DFT results

Formula; Space group; Method; Calculated Eg [eV]; experiment
LiMn(CO3)2; P-1; DFT-HSE06; 3.2; -
orthorhombic silicon monoselenide; Pnma, No. 62; DFT-HSE06; 0.0; -
Ca2NiC2; C2/c; DFT-r2SCAN; 0.0; -
ZnAlAsSe; Pmm2; DD-RSH-CAM with spin-orbit coupling; 2.2; -
monoclinic Ba3PdIn2; C2/c, No. 15; DFT-r2SCAN; 0.0; -
monoclinic Mg3(BO3)(OH)2F; Pm, No. 6; DFT-HSE06; 5.8; -
monoclinic GdAsO3; P21/c, No. 14; DFT-HSE06; 4.0; -
Rh4Zn3As; P4/mmm; r2SCAN+rVV10; 0.0; -
tetragonal LiSiBO4; I-4, No. 82; DFT-HSE06; 8.7; -
tetragonal Ni4Au2Si7; P-4m2, No. 115; DFT-r2SCAN; 0.0; -
SrPd3P2; C2/m; HSE06 with spin-orbit coupling; 0.0; -
RbAg3Te2; C2/m; DFT-HSE06; 1.0; -
orthorhombic Mn3FeGe2; Ibam, No. 72; DFT-r2SCAN; 0.0; -
cubic CeNiSb; F-43m, No. 216; DFT-HSE06; 0.6; -
monoclinic CuMnGaSe3; Cm, No. 8; r2SCAN+rVV10; 0.8; -
orthorhombic SrPdIn3; Pnma, No. 62; DFT-r2SCAN; 0.0; -
tetragonal SrIn2I8; I422, No. 97; DFT-HSE06; 3.0; -
tetragonal AgAl3As2Se2; P-4m2, No. 115; DD-r2SCANH with spin-orbit coupling; 2.4; -
tetragonal ZnBe3O4; I-42m, No. 121; DFT-HSE06; 6.4; -
hexagonal ruthenium(VI) oxide; P6322, No. 182; DFT-HSE06; 0.0; -
KBaPS4; Pnma; DFT-HSE06; 3.5; -
Cs3YF6; I4/mmm; DFT-HSE06; 7.3; -
tetragonal Ba3FeSbO7; I4mm, No. 107; DFT-r2SCAN; 1.3; -
tetragonal Hf2TiO6; P42/mnm, No. 136; DFT-HSE06; 4.3; -
tetragonal K6Co2O5; P42/mnm, No. 136; r2SCAN+rVV10; 1.4; -
triclinic Li2BiSe3; P-1, No. 2; DFT-HSE06; 1.4; -
CaSbO2Cl; P21/m; DFT-HSE06; 4.3; -
Cd5TeS4; I-4; DFT-HSE06; 1.9; CdS0.8Te0.2 (alloy, wurtzite, P63mc): optical gap = 2.0 eV (film, direct allowed transition, optical transmission)
MgGa2SiAs4; I-42m; r2SCAN+rVV10; 1.2; -
monoclinic Y2MnFeO6; P21/c, No. 14; HSEsol; 1.7; -
orthorhombic MgSn2O3; Pnma, No. 62; DFT-HSE06; 1.7; -
cubic BaSr3Y2Os2O12; Pn-3, No. 201; DFT-HSE06; 2.0; -